First-principles data

Calculations on a neutral Si-on-Zr antisite in ZrSiO4 [I41/amd] (36-atom cell, from the pure elements) with MACE-MPA-0 (machine-learned potential) yield a formation energy of 6.45 eV. With revTPSS, we obtain for neutral Se on the Zr site (Se_Zr) in Se1 Te1 Zr1 [P3m1, no. 156] (27-atom cell, μ_i = μ_i(pure element)) (remark: doubtful: it includes the strain energy of another functional's geometry) a formation energy of 3.98 eV. Calculations on a neutral P-on-Al antisite (next to 1 As and 3 P) in Al3PAs2 [P3m1] (under +1.2% of biaxial strain in the (0001) plane ({111} on the underlying cubic axes), 24-atom cell, from the pure elements) with GGA-PBEsol yield a formation energy of 2.57 eV. Calculations on a neutral B-site vacancy (V_B) (site 1 of 2) in magnesium aluminum boride Mg₂AlB₆ [P6/mmm, no. 191] (36-atom cell, μ_i = μ_i(pure element)) with r²SCAN (remark: doubtful: it includes the strain energy of another functional's geometry) yield a formation energy of 2.71 eV. With PET-OMat-S (machine-learned potential), we obtain for a neutral N-site vacancy (V_N) (next to 2 Ge and 2 Si) in Ge2 N4 Si1 [Imma, no. 74] (28-atom cell, μ_i = μ_i(pure element)) a formation energy of 2.17 eV. With PET-OMat-S (machine-learned potential), we obtain for a neutral P vacancy in B2NP [P3m1] (36-atom cell, from the pure elements) a formation energy of 2.41 eV. With MACE-MPA-0 (machine-learned potential), we obtain for a neutral Mo-site vacancy (V_Mo) (site 1 of 2) in Mo2 S1 Se7 Ta2 [P3m1, no. 156] (36-atom cell, μ_i = μ_i(pure element)) (remark: doubtful: it includes the strain energy of another functional's geometry) a formation energy of 3.77 eV. With GGA-PBEsol, we obtain for a neutral Al interstitial (Alᵢ) in cadmium indium aluminum oxide CdInAlO₄ [Imma, no. 74] (28-atom cell, μ_i = μ_i(pure element)) a formation energy of 0.94 eV. With rev-vdW-DF2, we obtain for neutral interstitial H (Hᵢ) in hexagonal molybdenum(IV) telluride (24-site supercell, μ_Te at the Te-rich limit) a formation energy of 0.58 eV. Calculations on a neutral Te-site vacancy (V_Te) (3-fold site) in a sheet of diantimony tritelluride (biaxial ε_∥ = -2%, cell size 45 atoms, Sb-rich chemical potentials) with r²SCAN (remark: doubtful: it includes the strain energy of another functional's geometry) yield a formation energy of 1.26 eV. With SevenNet-l3i5+D3(BJ) (machine-learned potential), we obtain for a neutral Mg-site vacancy (V_Mg) in magnesium zinc oxide MgZnO₂ [P-4m2, no. 115] (32-atom cell, μ_i = μ_i(pure element)) a formation energy of 8.25 eV. Calculations on a neutral O vacancy (site 2 of 6) in GaAl3O6 [Cm] (30-atom cell, from the pure elements) with r²SCAN (remark: doubtful: it includes the strain energy of another functional's geometry) yield a formation energy of 7.26 eV. Calculations on neutral As on the Ga site (As_Ga) (site 1 of 2) in Al4 As5 Ga2 P1 [P3m1, no. 156] (36-atom cell, μ_i = μ_i(pure element)) with GGA-PBEsol yield a formation energy of 2.01 eV. With RPBE, we obtain for a neutral Ge-site vacancy (V_Ge) (site 10 of 10) in Ge5 Si3 [P1, no. 1] (32-site supercell, μ_Si at the Si-rich limit) (remark: doubtful: it includes the strain energy of another functional's geometry) a formation energy of 2.07 eV. With vdW-DF-cx, we obtain for a neutral lattice vacancy (V_Ge) in lonsdaleite germanium (48-atom cell, μ_i = μ_i(pure element)) (remark: doubtful: it includes the strain energy of another functional's geometry) a formation energy of 1.59 eV. In the lab, Ge (diamond cubic, Fd-3m) shows a vacancy formation energy of 2 eV (approximate, charged vacancies, quenching). With GGA-PBE, we obtain for a neutral Zr interstitial (Zrᵢ) in Hf-Zr-Pb compound Hf₂Zr₃Pb [P-6m2, no. 187] (24-atom cell, μ_i = μ_i(pure element)) (remark: doubtful: it includes the strain energy of another functional's geometry) a formation energy of 5.01 eV. With r²SCAN, we obtain for a neutral Ge-site vacancy (V_Ge) (next to 3 Se and 3 Te) in Ge2 Se1 Sn1 Te2 [P3m1, no. 156] (24-atom cell, μ_i = μ_i(pure element)) (remark: doubtful: it includes the strain energy of another functional's geometry) a formation energy of 0.25 eV. Calculations on a neutral Ga-site vacancy (V_Ga) in 2H-silver gallate (32-atom cell, μ_i = μ_i(pure element)) with PET-OMat-S (machine-learned potential) yield a formation energy of 7.78 eV. Calculations on a neutral Cu-site vacancy (V_Cu) in magnesium copper zirconium carbide MgCu₂ZrC₂ [P4/mmm, no. 123] (24-atom cell, μ_i = μ_i(pure element)) with DFT-LDA (remark: doubtful: it includes the strain energy of another functional's geometry) yield a formation energy of 2.09 eV. Calculations on a neutral N-site vacancy (V_N) (site 3 of 4) in Ge1 N4 Si2 [P2₁/m, no. 11] (28-atom cell, μ_i = μ_i(pure element)) with RPBE (remark: doubtful: it includes the strain energy of another functional's geometry) yield a formation energy of 4.10 eV. With DFT-LDA, we obtain for a neutral Ga vacancy in GaAlO3 [R3c] (40-atom cell, from the pure elements) (remark: doubtful: it includes the strain energy of another functional's geometry) a formation energy of 9.82 eV. Calculations on a neutral P vacancy in NbSiP [P4/nmm] (24-atom cell, from the pure elements) with r²SCAN (remark: doubtful: it includes the strain energy of another functional's geometry) yield a formation energy of 2.38 eV. Calculations on neutral Ge on the Si site (Ge_Si) (site 1 of 2) in Ge1 O8 Si3 [Cmmm, no. 65] (24-atom cell, μ_i = μ_i(pure element)) with GGA-PBEsol yield a formation energy of 3.10 eV. With GGA-PBE, we obtain for a neutral Al-site vacancy (V_Al) in Al2 C1 Hf6 N1 [C2/m, no. 12] (30-atom cell, μ_i = μ_i(pure element)) (remark: doubtful: it includes the strain energy of another functional's geometry) a formation energy of 2.79 eV. With LAK, we obtain for a neutral N-site vacancy (V_N) (site 3 of 4) in yttrium scandium nitride YSc₂N₃ [P2/m, no. 10] (24-atom cell, μ_i = μ_i(pure element)) (remark: doubtful: it includes the strain energy of another functional's geometry) a formation energy of 3.96 eV. Calculations on a neutral O-site vacancy (V_O) (site 7 of 8) in magnesium zinc oxide MgZn₇O₈ [P3m1, no. 156] (48-atom cell, μ_i = μ_i(pure element)) with GGA-PBEsol yield a formation energy of 3.77 eV. Calculations on a neutral O-site vacancy (V_O) in N2 O1 Si1 Ti1 [Cc, no. 9] (30-atom cell, μ_i = μ_i(pure element)) with DFT-LDA (remark: doubtful: it includes the strain energy of another functional's geometry) yield a formation energy of 6.07 eV. With MACE-MPA-0 (machine-learned potential), we obtain for a neutral Cu-site vacancy (V_Cu) in Ti-Nb-Cu-Al compound TiNbCuAl₅ [P4/mmm, no. 123] (32-atom cell, μ_i = μ_i(pure element)) a formation energy of 1.35 eV. With GGA-PBEsol, we obtain for a neutral Fe vacancy (next to 10 Fe and 4 P) in Fe3P [I-4] (32-atom cell, Fe-rich) a formation energy of 1.20 eV. With GGA-PBE, we obtain for a neutral Y vacancy in Y2ScAlN4 [R-3m] (32-atom cell, from the pure elements) a formation energy of 7.91 eV. With GGA-PBEsol, we obtain for neutral interstitial C (Cᵢ) in hafnium zirconium nitride Hf₃ZrN₄ [Cm, no. 8] (40-atom cell, μ_i = μ_i(pure element)) (remark: doubtful: it includes the strain energy of another functional's geometry) a formation energy of 3.81 eV. Calculations on a neutral Sc vacancy in half-Heusler ScNiSb [F-43m] (24-atom cell, from the pure elements) with GGA-PBEsol yield a formation energy of 3.95 eV.